According to r2SCAN meta-GGA, ScTi₃N₄ (space group I4/mmm, tetragonal) has a Fermi velocity (RMS average) of 6.49 10⁵ m/s, a plasma frequency along the a axis of 6.91 eV, an ωp,b of 6.91 eV and a c-axis plasma energy ħω_p of 4.00 eV.

At the r2SCAN meta-GGA level, a (101̄4) slab of SrCe₂N₃ (space group P6₃/mmc, hexagonal) shows a specific surface energy of 1.01 J/m².

According to r2SCAN meta-GGA, Co₂CuGe₂ (space group Pmma, orthorhombic) has a cell volume per atom of 12.6 Å^3/atom.

According to r2SCAN meta-GGA, Hf₅Si₄ (space group P4₁2₁2, tetragonal) has an average interband ε2 from 800 to 2500 nm of 31.5, an average C_abs/V of a small sphere in water (λ = 700–1350 nm) of 5.8 μm² per μm³ and an average C_abs/V of a small sphere in water (λ = 400–700 nm) of 13.2 μm² per μm³.

According to vdW-DF3-opt2, Bi₂SnSe₄ (space group R3̄m, rhombohedral) has a net magnetic moment μ of 0.00 Bohr magnetons per atom.

According to r2SCAN meta-GGA, Sr₄Cu₃Si (space group P6̄m2, hexagonal) has a spectral width of the hyperbolic region of 0.00 eV, a C* value in CIELAB colour space of 12, a CIE L* of 78, a CIELAB a* of -2, a CIELAB b* of 12 and a minimum plasma frequency over polarization directions of 2.17 eV.

At the r²SCAN+DMFT at 600 K with a fixed double counting level, Sc₂Fe₃Ga (space group R3̄m, rhombohedral) shows a relative change in resistivity for a tenfold reduction in the assumed scattering rate of 16 %, a paramagnetic-state power factor at 600 K from dynamical mean-field theory of 0.1 μW/(cm K²) and a κe(600 K) from paramagnetic DMFT of 14.4 W m-1 K-1.

At the isotropic Eliashberg theory in PBEsol level, Ti3AlC4 (space group Pm-3m) shows a Tc (isotropic Migdal–Eliashberg) of 0.6 K.

According to r2SCAN meta-GGA, V₂AlB₆ (space group P6/mmm, hexagonal) has a principal plasma energy ratio ħω_p,mid/ħω_p,max of 1, a total solar absorptance of a smooth, flat surface of 44 %, a luminous transmittance in daylight (10 nm film) of 22 %, a −ε1/ε2 at 633 nm of 0.00, a spectral reflectance at 633 nm of 57 % and a reflectivity difference ΔR between polarisations at λ = 633 nm of 8 points.

According to ensemble Monte Carlo (on r²SCAN's valleys corrected by HSE06), SiAs₄Se₈ (space group F4̄3m, cubic) (remark: with imaginary phonons left out) has an electron drift velocity reduction from E_peak to 2E_peak of 16 %, a maximum electron drift velocity of 0.86 10⁷ cm/s, a field required for 90% of maximum electron velocity of 31 kV/cm, a longitudinal electron mobility (∥ E, Monte Carlo) of 370 cm2/V·s, an average electron energy at 100 kV/cm of 0.311 eV and a transient electron drift velocity averaged over the initial 50 nm at 100 kV/cm of 1.21 10⁷ cm/s.

At the r²SCAN+rVV10 level, Pr₄AsSe₃ (space group I4/mmm, tetragonal) shows a reflectivity difference ΔR between polarisations at λ = 633 nm of 6 points and a color coordinate difference a* − b* of 40.8.

At the r²SCAN+rVV10 level, the (20-21) surface of Tb (space group P63/mmc) shows a vacuum work function of 3.33 eV. When Tb (hcp, P63/mmc) is measured, the work function is 3.09 eV (photoelectric).